An O atom (bonded to 2 Ga and 1 Zn; 2.99 Å from the defect) at an O vacancy (charge +2; the missing O was bonded to 3 In and 1 Ga; nearest metals In at 2.4 Å, In at 2.6 Å, Ga at 2.7 Å, In at 3.0 Å and Zn at 3.6 Å) in a-InGaZnO4 (low density, 4.75 g/cc) was studied in LAK on r²SCAN geometries (remark: such values missed their lab check; a learned potential made the glass; the structure isn't a minimum in HSE06; includes a lasting rearrangement of the glass), where its quadrupole coupling C_Q of ¹⁷O equals 4.38 MHz.